Task: estimate the r2SCAN result for Y5Sc3Sb8 (space group R-3m).
Answer: mean atomic volume 28 A^3/atom